Formula  Space group  System  Theory  Result
NaBeAs (11-24)  P6_3/mmc, #194  NaBeAs-terminated, with NaBeAs beneath  DFT-r2SCAN  outer atoms move out from slab middle (Na) 0.15 Å; outer atoms move out from slab middle (Be) -0.40 Å; outer atoms move out from slab middle (As) 0.16 Å
K2NaMoF6  Fm-3m  (210) surface, ending in half a plane of K2F2 over NaMoF4  r²SCAN+U  outer atoms move out from slab middle (F) -0.46 Å; outer atoms move out from slab middle (K) -0.34 Å
MnNi2Al3  P4/mmm  (103) surface, ending in MnNi2Al3 over MnNi2Al3  DFT-r2SCAN  outer atoms move out from slab middle (Al) 0.09 Å; outer atoms move out from slab middle (Ni) -0.11 Å; outer atoms move out from slab middle (Mn) 0.05 Å
Sc5AsSe4 (1 0 5)  Immm, #71  Sc5AsSe4-terminated, with Sc5AsSe4 beneath  DFT-r2SCAN  outer atoms move out from slab middle (As) 0.20 Å
LiLa2SbO6  P21/c  (10-1) surface, ending in O over O and O  DFT-r2SCAN  outer atoms move out from slab middle (O) -0.20 Å
ordered Zr0.5Ti0.5N (1 0 0)  P4/mmm, #123  terminated by a half layer of ZrN, with TiN beneath  DFT-r2SCAN  outer atoms move out from slab middle (Zr) -0.18 Å; outer atoms move out from slab middle (N) -0.14 Å
cubic cadmium indium sulfide (3 1 0)  -  terminated by a half layer of InS2, with S beneath  DFT-r2SCAN  outer atoms move out from slab middle (S) 0.07 Å; outer atoms move out from slab middle (In) -0.50 Å
ZrNbC2  R-3m  (10-14) surface, ending in ZrNbC2 over ZrNbC2  DFT-r2SCAN  outer atoms move out from slab middle (C) 0.01 Å; outer atoms move out from slab middle (Zr) -0.05 Å; outer atoms move out from slab middle (Nb) -0.17 Å
La3Ga2Sn3 (1 1 0)  Cmcm, #63  Sn-terminated, with La beneath  DFT-r2SCAN  outer atoms move out from slab middle (Sn) -0.37 Å
YNiBC  P4/nmm  (101) surface, ending in Y over Ni  DFT-r2SCAN  outer atoms move out from slab middle (Y) -0.20 Å
Cu2ZrTe2S (2 0 -1)  C2/m, #12  TeS-terminated, with Zr beneath  DFT-r2SCAN  outer atoms move out from slab middle (S) -0.07 Å; outer atoms move out from slab middle (Te) 0.05 Å
Ag2Ni2AsO6 (0 0 1)  C2/m, #12  terminated by a half layer of Ag, with 3 O beneath  DFT-r2SCAN  outer atoms move out from slab middle (Ag) -0.46 Å